{"compound": "CaPd4Ga8", "space_group": "I4/mmm", "method": "DFT-r2SCAN", "average Bader charge of Ca [e]": 1.39, "average Bader charge of Pd [e]": -0.71, "average Bader charge of Ga [e]": 0.18}
{"compound": "AgHgI2", "space_group": "No. 2", "method": "r2SCAN+rVV10", "minimum Hg–Hg interatomic distance [angstrom]": 2.59, "shortest Hg–I bond length [angstrom]": 2.71, "shortest Ag–I bond length [angstrom]": 2.84}
{"compound": "O12TiTl2W3", "space_group": "No. 166", "method": "DFT-r2SCAN", "energy separation between the two highest valence bands [eV]": 0.00}
{"compound": "CrGeLiTe3", "space_group": "No. 11", "method": "r2SCAN+rVV10", "electron effective mass m* (in-plane) [m_0]": 0.88, "electron density-of-states effective mass [m_0]": 2.2, "Nc at room temperature [per cm³]": 7.9e+19, "splitting between the lowest CB and the next like-spin CB [eV]": 0.13, "hole eff. mass [m_0]": 0.76, "in-plane hole effective mass [m_0]": 0.58}
{"compound": "Mg3Pt2Zr2", "space_group": "No. 166", "method": "DFT-r2SCAN", "ε2^inter(0.5 eV)": 54, "ε2^inter(0.75 eV)": 30, "ε2^inter(1 eV)": 27, "ε2^inter(1.25 eV)": 26, "ε2^inter(1.5 eV)": 14, "ε2^inter(2 eV)": 18}
{"compound": "Ag2InGeSe4", "space_group": "Pmn21", "method": "r2SCAN+rVV10", "avg. Bader vol. (Ag) [Å^3]": 23.6, "avg. Bader vol. (In) [Å^3]": 22.4, "avg. Bader vol. (Ge) [Å^3]": 18.5, "avg. Bader vol. (Se) [Å^3]": 31.1}
{"compound": "ordered Mg0.5Hg0.5S", "space_group": "No. 33", "method": "DFT-r2SCAN", "hole effective mass along the b axis [m_0]": 1.5, "hole effective mass along [100] [m_0]": 1.6, "effective mass of holes in the c direction [m_0]": 2.0}
{"compound": "AcNPRh", "space_group": "No. 129", "method": "DFT-HSE06", "theoretical energy gap [eV]": 0.00}